formula & space group & case & method & result \\
\hline
MgAl2Te4 (magnesium aluminum telluride) & P-42m & - & DFT-HSE06 & theoretical energy band gap 2.34 eV \\
monoclinic LaS2 & - & carriers: electrons & DFT-HSE06 & smallest HSE06-calculated vertical energy difference between the electron band and the next band near the CB edge 1.55 eV; smallest HSE06 direct gap between the first and second conduction bands near the band edge (up to 5 eV) 1.55 eV; limited conduction-band DOS effective mass from HSE06 0.40 mₑ \\
Sr4Ag2HgCd3V6O24 & C2/c & - & DFT-r2SCAN & D_calc 5.37 g cm⁻³; E_compound − E_competing phases 11 meV atom⁻¹; E_coh per atom 5.18 eV per atom \\
NaGaTe3 (sodium gallium telluride) & Pnma & - & r2SCAN+rVV10 & V/N 32.4 Å^3/atom \\
Tl2Ba2Mg11Sb2F34 & P-1 & - & DFT-r2SCAN & formation enthalpy -3.50 eV per atom \\
BaAgSb (barium silver antimonide) & P63/mmc & (10-12) facet & DFT-r2SCAN & E_surf 0.61 J/m^2 \\
Zn4B6O13 & I-43m & - & r2SCAN, quasi-harmonic to first order & r²SCAN orientation-averaged coefficient of linear thermal expansion at 300 K 3.3 10⁻⁶/K; linear thermal expansivity α averaged from 300 K to 1000 K using the r2SCAN meta-GGA 5.3 10⁻⁶/K; average Grüneisen parameter at 300 K (r2SCAN) 0.76; isochoric temperature derivative of pressure at 300 K from r2SCAN 1.93 MPa/K \\
Ca4GeSi3N8 (001) & P-4 & - & DFT-r2SCAN & E_surf 1.94 J/m^2 \\
Mg4B6O13 & I-43m & - & DFT-r2SCAN & B0 183 GPa \\
Mg4GeP4 & P-43m & - & DFT-r2SCAN & B0 58 GPa \\
ZnCoS2 (zinc cobalt sulfide) & P-4m2 & (112) facet & DFT-r2SCAN & E_surf 0.71 J/m^2 \\
HgZnBe2Te4 & Pmm2 & start: r²SCAN & GW (G0W0 from r2SCAN) & theoretical energy band gap 2.23 eV \\